| formula | case | theory | remark | initial-state O 1s core-level shift (CLS) from the mean O binding energy in the defect-free film [eV] | O 1s binding energy shift in the initial-state approximation, relative to the same atom without the defect [eV] |
|---|---|---|---|---|---|
| amorphous InGaZnO4 of low density (5.53 g/cm³) | O atom (bonded to 3 In and 1 Ga; 3.32 Å from the defect) at an O vacancy holding one H (charge +1; as H on metal; the missing O was bonded to 4 In; nearest metals In at 2.2 Å, In at 2.3 Å, In at 2.5 Å, In at 2.5 Å and Ga at 3.5 Å) | DFT (r2SCAN) | not checked against measurements; a learned potential made the glass; without the cell's charged background, about 0.2 eV higher per unit of positive charge; with the core hole its sign may differ | 0.73 | 0.11 |